DFT results

| crystal | space group | system | theory | remark | result | expt. |
|---|---|---|---|---|---|---|
| Ba-Sr-Li compound BaSrLi | I4mm, #107 | - | PBEsol | - | in-plane ρ0 × λ (⊥ c) 19.34 10⁻¹⁶ Ω m²; (ρλ)_c 38.63 10⁻¹⁶ Ω m²; Poisson's ratio (Hill) 0.227; longitudinal wave velocity of the polycrystalline aggregate 2.652 km/s; transverse sound velocity vt of the polycrystalline aggregate 1.576 km/s; Debye temperature derived from elastic moduli 147.2 K | - |
| In2Ga2NSb3 | P3m1, #156 | +1.2% shear, axes [11-20] and [0001] | PET-MAD-S 1.6 (machine-learned potential) | - | min. optical phonon freq. at Γ (imag. as negative) 31.84 1/cm | - |
| PdPt3Ge4 | Pm | - | r2SCAN | - | DOS within ~0.4 eV of EF 0.265 states/eV per atom; maximum zone-centre phonon frequency ω_max of the modelled cell 249.8 1/cm; mixing enthalpy with respect to Pnma PtGe and Pnma PdGe -10.00 meV/atom | - |
| Ti-Fe-Co-Ga compound TiFeCoGa | F-43m, #216 | - | LDA | - | DOS within ~0.2 eV of EF 0.189 states/eV per atom; mean Fermi speed 2.466 10⁵ m/s | - |
| manganese silicide Mn3Si | Fm-3m, #225 | uniaxial strain ∥ [001]: -2.4% | HSE06 | - | DOS within ~0.2 eV of EF 0.340 states/eV per atom; electron spin polarization in an energy window around EF -100 %; maximum site-projected spin moment 1.315 Bohr magnetons | unstrained Mn3Si (DO3, Fm-3m): ordered moment = 1.72 μB (for Mn, B site) |
| Co7Ag | Fm-3m | on the lattice of Co7Cu | HSE06 | without LO-TO splitting | top zone-centre optical mode 324 1/cm | - |
| titanium zinc indium nitride Ti4ZnInN2 | P-6m2, #187 | - | LDA | - | V/N 13.1 Å³ per atom | - |
| Fr2KYI6 | Fm-3m | - | SCAN | doubtful: it includes the strain energy of another functional's geometry | enthalpy of formation -1.83 eV atom⁻¹ | - |
| Tl2In2Br5Cl | P1, #1 | - | GW (G₀W₀@r²SCAN) | - | computed electronic band gap 2.58 eV | - |
| Sr2CaI6 | P-62m | - | r²SCAN+D3(BJ)-ATM | - | enthalpy of formation -2.10 eV atom⁻¹ | - |
| GeCO2Cl | C2/m | - | HSE06 | - | computed electronic band gap 3.69 eV | - |
| CdNiSnSe4 | I-4 | - | WC | not the ground state | net spin moment 0.26 Bohr magnetons per atom | - |
| Mg2Hg4SeS5 | Cm, #8 | - | SOGGA | - | computed electronic band gap 0.49 eV | - |
| cesium lithium vanadium oxide CsLi2VO4 | I-42m, #121 | - | PBEsol | - | computed minimum direct energy gap 3.532 eV | - |
| Na2SnMg2Te4 | C2/m | - | r2SCAN | - | enthalpy of formation -0.84 eV atom⁻¹ | - |
| BeMg3SeTe3 | P3m1, #156 | - | HSE06 | without LO-TO splitting | top zone-centre optical mode 462 1/cm | - |